Simulation summary

compound  system  functional  remark  result
amorphous SiO2 surface bearing 4.1 OH per square nanometre  etch step (*O)3Si(OH) + HF(g) + H2O(g) → (*O)2SiF(OH) + *OH + H2O(g) (HF breaking the Si-O back bond, with H2O as the proton's relay), four-coordinate silicon site, initial bond distances to oxygen 1.60, 1.63, 1.64 and 1.64 Å, 1.45 nm² cell  RPBE//r2SCAN+rVV10  r2SCAN+rVV10 missed its lab check on barriers; a higher saddle may lie on the way; one patch of a glass that a learned potential made; one site of one small amorphous model; the surface is metastable, as it has a lower form  activation energy from the adsorbed state 1.45 eV; ΔE_TS (relative to the separated reactants) 0.67 eV; reverse activation energy from the adsorbed products 0.70 eV
SOCl2 precursor or reactant on an unpassivated monoclinic HfO2(-111) surface  adsorbed as the whole molecule, 0.76 per square nanometre  ωB97M-V//r2SCAN+rVV10  not checked against measurements; partly dissociated, with a bond stretched by over 18%; at best metastable, as a reacted form is lower in r2SCAN+rVV10  adsorption energy (negative if bound) -2.12 eV